First-principles data

With HISS, we obtain for AgPt<sub>7</sub> (space group Fm-3m) a mean density of states in a window of roughly ±0.4 eV centred on E<sub>F</sub> of 0.827 states/eV per atom.
Calculations on AgAl<sub>2</sub>Co<sub>2</sub>CuNi<sub>2</sub> (space group Cmmm) with HSE06 hybrid DFT yield a mean density of states in a window of roughly ±0.4 eV centred on E<sub>F</sub> of 0.323 states/eV per atom, a spin polarization around the Fermi energy of -4.42 % and a maximum atom-resolved spin moment of 1.934 μ_B.
Calculations on a neutral missing iron atom in FeNiSi<sub>2</sub>Zr (space group I-4m2) (25-atom host supercell) with HSE12s yield a mean density of states in a window of roughly ±0.4 eV centred on E<sub>F</sub> of 0.237 states/eV per atom.
With HSE06 hybrid DFT, we obtain for a zirconium dopant on a calcium site in CaGe<sub>2</sub>Rh<sub>2</sub> (space group I4/mmm) (on 1 of 5 sublattice sites) a mean density of states in a window of roughly ±0.4 eV centred on E<sub>F</sub> of 0.293 states/eV per atom.